First-principles data

With r²SCAN and HSE06, we obtain for RbO3 in P21/c a maximum polar LO phonon wavenumber of 1085 cm⁻¹. With r2SCAN meta-GGA, we obtain for AuAg3Se2 in R32 a maximum polar LO phonon wavenumber of 217 cm⁻¹. Calculations on Ga2SiO4F2 in Pnma with r2SCAN meta-GGA yield a maximum polar LO phonon wavenumber of 999 cm⁻¹. With r2SCAN meta-GGA, we obtain for ScInAs2O8 in I-4m2 a maximum polar LO phonon wavenumber of 938 cm⁻¹.